First-principles data

- clean RuAl(110) slab, Si atom (bonded to H and 3 N) of intact adsorbed SiH(NMe2)3, surface coverage 1.00 nm⁻²: PBEsol ΔSCF on r2SCAN+rVV10 geometries (remark: not checked against measurements; at best metastable, as a reacted form is lower; the hole is probably overscreened in this small cell) core-level Si 2p3/2 binding-energy shift (relative to Si bonded to H and 3 N in gaseous SiH(NMe2)3, after adding the adsorbate-free surface's work function) 0.51 eV
- InGaZnO₄ in a low-density amorphous state at 4.75 g/cm³, O atom (bonded to 2 In and 1 Ga; 2.83 Å from the defect) at an O vacancy holding one H (charge +1; as H on metal; the missing O was bonded to 3 In; nearest metals In at 1.9 Å, In at 2.1 Å, In at 2.1 Å, Zn at 3.2 Å and Zn at 3.4 Å): HSE06 on r2SCAN geometries (remark: such values missed their lab check; a learned potential made the glass) oxygen-17 quadrupolar coupling C_Q 3.16 MHz
- ZnO (P63mc) at a doping level of 1.2×10²¹ cm⁻³ (2.78% substitution of Zn by Al), neutral dopants arranged periodically, fixed undoped r2SCAN cell, without spin-orbit interaction: r²SCAN (remark: not checked against measurements) number of conduction-band electrons per donor 1
- bare Cu(111) vs. methylated a-SiO₂ as a SiOCH model (2.8 nm⁻² Si-CH₃, 1.4 nm⁻² OH), initial uptake of bis(ethylcyclopentadienyl)ruthenium after the inhibitor CF3COOH (100 Pa; a layer with a one-molecule gap in each cell wherever it stays), under 10 Pa of precursor: transition-state theory on r2SCAN+rVV10 (no better than guessing on published processes) (remark: this method missed its lab check on sticking probabilities; first steps on ideal surfaces, not a film's selectivity; one patch of a glass that a learned potential made; the slab may have a lower form; this approach missed its lab check on selectivity; uptake on Cu(111) is rough; uptake on SiOCH may be too high) log10(R_Cu(111)/R_SiOCH) for uptake at 250 °C 10.7, log10(R_Cu(111)/R_SiOCH) for uptake at 350 °C 8.3
- β-Si3N4 (P63/m), Ge on Si's site next to a vacancy of N, on the N site with 3 Si neighbours at a mean 1.74 Å, net spin 1 μB at charge -2 and 0 μB at charge -3, in a metastable form at charge -2: r²SCAN (remark: it has rearranged away from the named sites; this method missed its lab check) charge-state transition level (3-/2-) referenced to the VBM 3.51 eV, charge-state transition level (3-/2-) under the CBM 1.48 eV
- V3B2 (P4/mbm): RPBE + Boltzmann transport (remark: the same calculation in r2SCAN missed its lab check) EMFP at 295 K, ∥ a (ρλ product / phonon-limited resistivity) 13.2 nm, c-axis electron mean free path at 295 K, ρλ/ρph 13.6 nm, a-axis electron mean free path at 295 K (current-weighted average) 14.6 nm, current-weighted electron mean free path along the c axis at 295 K 14.8 nm
- unsupported (010) nanosheet comprising 6 cationic layers of orthorhombic Pca21-ZrO₂, polar c axis, coverage of 1 H₂O per 27 Å² on each face: r2SCAN+rVV10 (remark: the same calculation in HSE06 missed its lab check; sensitive to the arrangement of H; the k-mesh can miss a band edge) ionisation energy from the bulk band edge (mean of both faces) 6.91 eV
- CH₂C(C)NCHC + O → CHC(C)NCHC + OH reaction with all species adsorbed on Ni(111): harmonic transition-state theory on r2SCAN+rVV10//rev-vdW-DF2 (remark: the same calculation in rev-vdW-DF2 missed its lab check on barriers) log10 of the forward rate constant in s⁻¹ at 200 °C, per site at unit coverages 0.8, log10 of the forward rate constant in s⁻¹ at 300 °C, per site at unit coverages 3.0, log10 of the forward rate constant in s⁻¹ at 400 °C, per site at unit coverages 4.5, log10 of the backward rate constant in site⁻¹ s⁻¹ at 300 °C and unit coverages 4.4
- the reaction Mo(CH2CHCH2)Cp(CO)2* + O* → Mo(cyclo[CCHCHCHCH])(CH2CHCH2)(CO)2* + OH* on Mo(321): rev-vdW-DF2 (remark: the barrier may be far too high, as the path may not begin at the reactant's lowest pose) length of the breaking C-H bond in the transition state 1.71 angstrom, H-O separation at the saddle point for the nascent bond 1.07 angstrom, magnitude of the TS imaginary frequency with the slab atoms held fixed 313 cm^-1, net atomic Bader charges summed over the adsorbate in the transition state -3.87 e, zero-point energy correction to the forward activation energy -0.07 eV
- gaseous InCpMe, name: (cyclopentadienyl)(methyl)indium: ωB97M-V without VV10//ωB97X-D3(BJ) total dipole moment 0.96 D
- t-phase HfO₂ (space group P42/nmc) with 12.5 cation% In and 12.5 cation% Nb, relaxed lattice parameters and positions (zero stress), one Hf₂₄In₄Nb₄O₆₄ SQS, no configurational averaging: r2SCAN+rVV10 (remark: the tetragonal cell is distorted, and is tetragonal only on average) effective coordination number of In 5.8, average bond distance of In to its bonded neighbors 2.163 angstrom, effective coordination number of Hf 6.4, average bond distance of Hf to its bonded neighbors 2.126 angstrom, effective coordination number of Nb 5.1, average bond distance of Nb to its bonded neighbors 1.961 angstrom
- out-diffusion of hydrogen at the (111) face of copper, H_sub → H_ads between lowest-energy sites, starting depth ≤ 2.15 Å, weakest-bound of 5 adatoms per cell (9.9 nm⁻²), the rest coadsorbed: RPBE on rescaled rev-vdW-DF2 geometries (remark: not checked against measurements; the saddle leads to a state with another adatom moved) Ea (overall, without ZPE) 0.19 eV
- neutral N atom interacting with a neutral Co atom in vacuum, pair energy minus the sum of the isolated-atom energies, lowest state found: scalar-relativistic CCSD(T) (remark: not checked against measurements) interaction energy at a separation of 0.4 Å 764.9 eV, interaction energy at a separation of 0.5 Å 387.3 eV, interaction energy at a separation of 0.6 Å 194.5 eV, interaction energy at a separation of 0.7 Å 101.4 eV, interaction energy at a separation of 0.8 Å 54.83 eV, interaction energy at a separation of 0.9 Å 30.10 eV
- intermetallic PtAl (P2₁3, cubic), free-standing (110) slab, 1.72 nm thick,, 30 atomic planes, both surfaces truncated at the Al plane 0.65 Å above the next Al/Pt plane: RPBE on rescaled r2SCAN geometries (remark: not checked against measurements) excess energy with respect to bulk at 0 K 0.171 eV/atom, effective surface energy γ_eff at 0 K (excess energy per nominal area) 1.59 J m⁻²
- tetragonal (P42/nmc) HfO₂ doped with Si on 3.12% of the cation sites, plus uncompensated vacancies on 3.12% of the O sites, relaxed lattice parameters and positions (zero stress), one Hf₃₁SiO₆₂ SQS, no configurational averaging: HSE06 on r2SCAN+rVV10 geometries (remark: the same calculation in r2SCAN+rVV10 missed its lab check) E − E_Pca2_1 30.1 meV per formula unit
- N-doped Pca2₁ HfO₂ with N substituting on 3.12% of the anion sublattice and compensating O vacancies on 1.56% of O sites, mechanically free, Hf₃₂O₆₁N₂ cell, monodomain, long axis as 1, polarization as 3, sign of P taken from the fluorite reference: r2SCAN+rVV10 (remark: not checked against measurements) piezoelectric coefficient d33 -1.4 pm/V, piezoelectric coefficient d31 -2.1 pm/V, piezoelectric coefficient d32 -1.8 pm/V, piezoelectric coefficient d15 -1.8 pm/V, piezoelectric coefficient d24 6.6 pm/V, piezoelectric strain coefficient d33,f of a laterally clamped film, along c -2.62 pm/V